Simulation summary

We ran HSE06 on Ba3CaHf2O8 in P-3m1 (on the lattice of Ba3CaGe2O8) and found that its average nearest-neighbour interatomic distance is 2.055 Å and its average distance from the Hf site to its 4 nearest neighbors is 1.909 Å.